Calculated properties

## TaMoTe$_{4}$ [Pmn2$_{1}$, no. 31]
r2SCAN+rVV10 results
modulus of the molybdenum nuclear quadrupole coupling e²Qq/h: 4.10 MHz
highest pure quadrupole resonance frequency of molybdenum: 1.11 MHz

## Zr$_{2}$CoZn [Amm2, no. 38]
r2SCAN results
modulus of the zinc nuclear quadrupole coupling e²Qq/h: 15.2 MHz
highest pure quadrupole resonance frequency of zinc: 4.52 MHz